Simulation summary

MACE-MPA-0 (machine-learned potential) predicts that a neutral native Au interstitial (Au_i) in Ba2Pt3AuGa4 (space group P-4m2, no. 115) (30-atom supercell, referenced to the pure elements) has a formation energy of 1.05 eV. PET-MAD-S 1.6 (machine-learned potential) gives a neutral Zr-on-Bi antisite (Zr_Bi) in Zr6FeBi2 (space group P31m, no. 157) (27-atom supercell, referenced to the pure elements) a formation energy of 1.92 eV. r2SCAN predicts that the neutral Au vacancy (V_Au) (next to 12 Au) in Au4Ag (space group I4/mmm, no. 139) (in the silver-rich limit, using a cell of 25 atoms) has a formation energy of 0.42 eV. PET-MAD-S 1.6 (machine-learned potential) predicts that the neutral Pt vacancy (V_Pt) (site 2 of 3) in Pt5AgZn6 (space group Cmmm, no. 65) (36-atom supercell, referenced to the pure elements) has a formation energy of 1.47 eV.